compound; case; functional; remark; electron affinity [eV]
Sn2Ge2SeTe3; free-standing 2D crystal, +1.6% biaxial strain in its plane; LDA; doubtful; 4.0